First-principles data

PBEsol gives NaIn$_{4}$I$_{5}$ (R$\bar{3}$m) ((0001) biaxial strain, ε$_{∥}$ = +3.6%, ε$_{⊥}$ = 0) a calculated energy band gap of 1.35 eV.
r2SCAN gives BaMnAl$_{6}$ (P4/mmm) a compression modulus of 61 GPa.